Computed values

Compound  Symmetry  Case  Theory  Remark  Result
NbW₂MoB₄  Amm2  neutral v_B (site 1 of 3), 24-atom cell  PBEsol  doubtful: the average over energy may be far from the value at the Fermi level itself, and can even change the other way  electronic DOS in a window of about ±0.4 eV centered on the Fermi energy 0.388 states/eV per atom
FrCs₃CuBr₃  Amm2  -  PET-MAD-S 1.6 (machine-learned potential)  -  compression modulus 9 GPa
Hf₂TiSe₄Te₂  Cm  -  r2SCAN+D3(BJ)  -  theoretical energy gap 0.0 eV
Fe3Ga2  R-3m  (10-11) surface, 6.7 Å film  PBEsol+DMFT  -  largest paramagnetic-state d-shell local moment at long times 2.438 Bohr magnetons; largest instantaneous d-shell magnetic moment 2.693 Bohr magnetons
Nb₄VRu  P4/mmm  Pt_Ru, 1 in 4  SOGGA  -  substitution energy E_sub -0.1 eV
ScZnVO₄  Imma  -  r²SCAN  -  electronic DOS in a window of about ±0.4 eV centered on the Fermi energy 0.251 states/eV per atom; degree of spin polarisation around E_F 100 %; largest atomic spin magnetic moment 1.622 Bohr magnetons
Sc2NiAl  P4/mmm  -  PBEsol  -  compression modulus 95 GPa
LaYAgAl  F-43m  (110) surface, 10.4 Å film  r2SCAN+rVV10  -  E_vac − E_F 3.3 eV